Cr1 Mg2 N4 Zn1 (space group I-42m, tetragonal) | r2SCAN with spin–orbit coupling (remark: The undoped crystal's own electrons and holes change the coefficient by 10 μV/K or more up to 10¹⁹ per cm³ at 900 K, and the second set's often at heavier doping and lower temperature too. Those values hang on the gap, and on giving electrons and holes the same relaxation time. r2SCAN usually makes a gap too narrow. HSE06 gives these bands a gap of 1.91 eV) | undoped electrical conductivity over relaxation time at 600 K: 0.00047 ×10¹⁸ per Ω m s | undoped electrical conductivity over relaxation time at 900 K: 0.025 ×10¹⁸ per Ω m s
BaSe2 (space group C2/c) | HSE06 with spin–orbit coupling | intrinsic carrier concentration at 900 K: 1.9e+16 cm⁻³